## Sr2AsCl (R-3m)
r²SCAN+rVV10 results
volume per atom: 30.6 A^3/atom

## Ni3CuN (Pm-3m)
LDA results
volume per atom: 9.7 A^3/atom